First-principles data

| crystal | symmetry | system | observed | functional | result |
|---|---|---|---|---|---|
| Mn4OSe3 | I-42m | - | - | BEEF-vdW | density 4.57 g/cm³ |
| tetragonal YOs2Si2 | I4/mmm | - | - | r2SCAN meta-GGA | density 10.46 g/cm³; energy above competing phases -103 meV/atom; cohesive energy 6.72 eV/atom; states at Fermi level 0.52 per eV per atom |
| trigonal CaMgMnN2 | P-3m1 | - | - | r2SCAN meta-GGA | density 3.80 g/cm³; energy above competing phases 39 meV/atom; cohesive energy 4.17 eV/atom |
| monoclinic Cs2NaCu3F12 | C2 | - | - | r2SCAN meta-GGA | density 4.29 g/cm³; cohesive energy 3.58 eV/atom |
| rhombohedral BiAl2AsO6 | R3 | - | - | r2SCAN meta-GGA | density 5.31 g/cm³; energy above competing phases 29 meV/atom; cohesive energy 5.24 eV/atom |
| Rb2ZnI4 | P21/m | - | - | r²SCAN+rVV10 | density 4.19 g/cm³; energy above competing phases -32 meV/atom; cohesive energy 2.61 eV/atom |
| Li3Ni2SbO6 | C2/m | - | - | DFT (PBE) | density 5.11 g/cm³; energy above competing phases 49 meV/atom; cohesive energy 4.43 eV/atom |
| monoclinic Ca2Ir2Si | C2/c | - | - | r2SCAN meta-GGA | density 8.12 g/cm³; energy above competing phases -88 meV/atom; states at Fermi level 0.23 per eV per atom |
| tetragonal KCrFeP2 | P4/nmm | - | - | r2SCAN meta-GGA | density 3.40 g/cm³; cohesive energy 3.66 eV/atom; states at Fermi level 0.427 per eV per atom |
| monoclinic Fe3IrP8 | P2/m | - | - | r2SCAN meta-GGA | density 6.34 g/cm³; energy above competing phases 62 meV/atom; cohesive energy 4.50 eV/atom; states at Fermi level 0.14 per eV per atom |
| elpasolite Cs2LiYCl6 | Fm-3m | - | density 3.31 g/cm³ | r²SCAN+rVV10 | density 3.41 g/cm³; energy above competing phases -28 meV/atom; cohesive energy 4.08 eV/atom |
| trigonal GeAs4Te7 | P-3m1 | - | - | vdW-DF-cx | density 6.48 g/cm³; energy above competing phases 0 meV/atom |
| Cs3LaF6 | P21/c | - | - | DFT (PBE) | density 4.07 g/cm³; energy above competing phases -30 meV/atom; cohesive energy 4.62 eV/atom |
| triclinic CsTlSn2Po6 | P1 | - | - | r2SCAN meta-GGA | density 6.91 g/cm³; energy above competing phases 42 meV/atom; cohesive energy 2.52 eV/atom |
| orthorhombic Y3O4Cl | Cmcm | - | - | r2SCAN meta-GGA | density 4.48 g/cm³; energy above competing phases 13 meV/atom; cohesive energy 6.83 eV/atom |
| EuIrGe | Pnma | - | - | DFT (PBE) | density 11.50 g/cm³; energy above competing phases 12 meV/atom; cohesive energy 5.00 eV/atom; states at Fermi level 1.35 per eV per atom |
| hexagonal InC3Te | P-6m2 | - | - | r²SCAN+rVV10 | density 4.60 g/cm³; cohesive energy 5.82 eV/atom; states at Fermi level 0.003 per eV per atom |
| cubic Ru2TiSi | Fm-3m | - | - | r2SCAN meta-GGA | density 8.72 g/cm³; energy above competing phases -141 meV/atom; cohesive energy 6.45 eV/atom |
| cubic YMgCo4 | F-43m | - | - | r2SCAN meta-GGA | density 6.70 g/cm³; energy above competing phases 24 meV/atom; cohesive energy 4.19 eV/atom; states at Fermi level 1.08 per eV per atom |
| monoclinic Sr2CoSi2O7 | C2/c | - | - | r²SCAN+U | density 4.08 g/cm³; energy above competing phases 29 meV/atom |
| orthorhombic Ag2CoSe2 | Ibam | - | - | r2SCAN meta-GGA | density 7.25 g/cm³; cohesive energy 3.25 eV/atom; states at Fermi level 0.023 per eV per atom |
| monoclinic As2Se2S | Cm | - | - | vdW-DF3-opt2 | density 4.66 g/cm³; energy above competing phases 44 meV/atom |
| herbertsmithite (Cu3Zn(OH)6Cl2) | - | - | - | r²SCAN+rVV10 | density 3.82 g/cm³; energy above competing phases -9 meV/atom; cohesive energy 3.72 eV/atom |
| Au3Cd3Ga | R-3c | no spin | - | r2SCAN meta-GGA | density 11.93 g/cm³; cohesive energy 2.43 eV/atom; states at Fermi level 0.28 per eV per atom |
| monoclinic Hg2MnUO6 | P21/c | - | - | r²SCAN+U | density 9.87 g/cm³; energy above competing phases 83 meV/atom |
| rhombohedral Li7MgN3 | R-3m | - | - | r2SCAN meta-GGA | density 1.94 g/cm³; energy above competing phases 20 meV/atom; cohesive energy 2.98 eV/atom |
| LiMnAs | P4/nmm | - | density 4.02 g/cm³ (LiMnP type, measured density) | r2SCAN meta-GGA | density 4.17 g/cm³; cohesive energy 3.27 eV/atom |
| hexagonal BaAgSb | P63/mmc | - | - | r2SCAN meta-GGA | density 6.38 g/cm³; energy above competing phases -118 meV/atom; cohesive energy 3.42 eV/atom |
| tetragonal MgRuSn4 | I4/mcm | - | - | rev-vdW-DF2 | density 7.60 g/cm³; states at Fermi level 0.244 per eV per atom |
| monoclinic SnGeS2 | P21/c | - | - | r²SCAN+rVV10 | density 4.64 g/cm³; energy above competing phases 17 meV/atom; cohesive energy 3.82 eV/atom |
| rhombohedral RbScSe2 | R-3m | - | - | r²SCAN+rVV10 | density 4.40 g/cm³; energy above competing phases -78 meV/atom |
| orthorhombic Na2SiAs2 | Ibam | - | - | r2SCAN meta-GGA | density 3.11 g/cm³; energy above competing phases -42 meV/atom; cohesive energy 2.99 eV/atom |